Computed values

We ran r2SCAN+D4 on HgBr4 (space group No. 87) and found that its magnetization M is 0.0 μ_B/atom.